GaAlAsP (Pmc2₁, #26); WC; ΔH_f: -0.44 eV per atom